Calculated properties

Within r2SCAN meta-GGA, SrZnSbF (P4/nmm) is found to have a wavenumber shift per unit pressure of the highest-lying mode of 7.0 cm-1/GPa, a γ_i of the highest-frequency mode of 1.35, a minimum mode Grüneisen parameter for frequencies at or above 50 cm-1 of 0.9 and an elastic bulk modulus of 50 GPa.

NaCr3O8 (C2/m) was studied in r2SCAN+U and HSE06, where its ε_s equals 8.

Within r2SCAN meta-GGA, AgZnMn4Se8 (F-43m) is found to have a maximum phonon frequency of 258 cm^-1, a mean phonon frequency of 143 cm^-1, a first-moment Debye temperature of 274 K, a max. phononic bandgap width of 15 cm^-1, a zero-point energy of 26.5 meV per atom and a specific heat at constant volume at 298 K of 0.325 J/g·K.

K3Ta3O6(BO3)2 (P-62m) was studied in r2SCAN meta-GGA, where its conduction-band Fröhlich electron–phonon coupling constant equals 2.55, its E_b (electron polaron) equals 199 meV, its polaron mass for electrons equals 1.1 m₀, its valence-band Fröhlich constant equals 7.60 and its effective longitudinal optical phonon frequency equals 75 meV.

Within r2SCAN meta-GGA, Ge5Si11 (P1) is found to have a RI for light linearly polarised in the direction θ = 76° (from z), φ = 127° (from x) of 3.548, a RI for light linearly polarised in the direction θ = 70° (from z), φ = 32° (from x) of 3.549 and a RI for light linearly polarised in the direction θ = 25° (from z), φ = −109° (from x) of 3.555.

Zn3B7O13Cl boracite was studied in r2SCAN meta-GGA (remark: signs depend on the cell's orientation), where its e15 equals -0.18 C/m2, its e22 equals 0.34 C/m2, its e31 equals 0.05 C/m2 and its e33 equals 0.43 C/m2.

AgCuZnSnTe4 (I-4) (at 300 K) was studied in r2SCAN+rVV10, where its cutoff frequency for 50% of the phonon heat transport equals 25 cm^-1 and its cutoff frequency for 90% of the phonon heat transport equals 66 cm^-1.

Holes in SbAsSe3 (P21/m) was studied in HSE06 + SOC, where its absolute Seebeck coefficient S(T = 600 K) at doping level N = 1e+18 cm⁻³ equals 388 μV K⁻¹, its absolute Seebeck coefficient S(T = 600 K) at doping level N = 1e+19 cm⁻³ equals 464 μV K⁻¹, its absolute Seebeck coefficient S(T = 600 K) at doping level N = 1e+20 cm⁻³ equals 273 μV K⁻¹ and its absolute Seebeck coefficient S(T = 600 K) at doping level N = 1e+21 cm⁻³ equals 94 μV K⁻¹.